First-principles data

- surface reaction of adsorbed ZrI$_{2}$ with adsorbed H, giving adsorbed ZrI and HI, on the Al-terminated (110) face of D0₂₃-type ZrAl$_{3}$: RPBE//rev-vdW-DF2 (remark: the path's real top is probably higher; only an estimate, as no saddle converged) activation energy E$_{a}$ (reference: reactants adsorbed separately) 1.79 eV
- Ir(CH$_{2}$CHCH$_{2}$)(CO)$_{3}$* + O* → Ir(CH$_{2}$CCH$_{2}$)(CO)$_{3}$* + OH* on Ir(111) (7.4 O/nm² precoverage), in-plane cell area 1.61 nm²: rev-vdW-DF2 (remark: this method missed its lab check on clean surfaces' barriers; a ligand is bound by another atom than usual; an adsorbed state may be short-lived; the barrier may be far too high, as the path may not begin at the reactant's lowest pose) activation energy E$_{a}$ (reference: reactants adsorbed separately) 1.59 eV
- the reaction Ru(dmpd)2* + H* → Ru(dmpd)* + Hdmpd* on Ru(0001) precovered with 5.0 H per nm², 1.59 nm² cell, Hdmpd: 2,4-dimethyl-1,3-pentadiene, dmpd: 2,4-dimethylpentadienyl: optB88-vdW//rev-vdW-DF2 (remark: the same calculation in rev-vdW-DF2 missed its lab check on clean surfaces' barriers; the search may have missed a lower arrangement of the layer; only an estimate, as no saddle converged) activation energy E$_{a}$ (reference: reactants adsorbed separately) 0.72 eV
- BH$_{3}$* + Cl* → BH$_{2}$* + HCl* on Mo(321) (7.2 Cl/nm² precoverage), in-plane cell area 1.11 nm²: optB88-vdW//rev-vdW-DF2 (remark: the same calculation in rev-vdW-DF2 missed its lab check on clean surfaces' barriers; the layer rearranges into a higher form than its reference, and a lower one may exist) activation energy E$_{a}$ (reference: reactants adsorbed separately) 2.23 eV, reverse barrier referenced to the products adsorbed separately 0.76 eV
- the reaction Rh(hfac)* + H* → Rh* + Hhfac* on Rh(100), Hhfac: hexafluoroacetylacetone (enol), hfac: hexafluoroacetylacetonate: RPBE//rev-vdW-DF2 (remark: a bond is so stretched that an adsorbate may be little more than its pieces) activation energy E$_{a}$ (reference: reactants adsorbed separately) 1.18 eV